Computed values

MACE-MPA-0 (machine-learned potential) run on Ge3Si7 (I-4m2) finished: Voigt–Reuss–Hill shear modulus = 46.77 GPa, Young's modulus (Voigt–Reuss–Hill average) = 118.0 GPa, elastic constant C11 = 154.9 GPa, elastic constant C12 = 30.84 GPa, elastic constant C13 = 61.61 GPa, elastic constant C33 = 124.0 GPa
HSE03 run on Ti4SeS (P-6m2), on the lattice of Hf4SeS finished: computed energy gap = 0.00 eV
PBEsol run on LaY2ZrO (P4/mmm) finished: average DOS within approximately ±0.2 eV of the Fermi level = 0.989 states/eV per atom, Voigt–Reuss–Hill shear modulus = 45.20 GPa, Young's modulus (Voigt–Reuss–Hill average) = 113.5 GPa, elastic constant C11 = 125.5 GPa, elastic constant C12 = 66.22 GPa, elastic constant C13 = 47.20 GPa
r2SCAN+D3(BJ) run on Hf2TiSe3Te3 (P3m1), at 2 GPa finished: unit cell dimension a = 3.742 Å, c-axis lattice parameter = 18.84 Å, volumetric mass density = 7.449 g/cm³, mean nearest-neighbour distance = 2.706 Å, d_min(Hf–first shell) = 2.636 Å, maximum first-shell Hf–neighbour separation r_max = 2.854 Å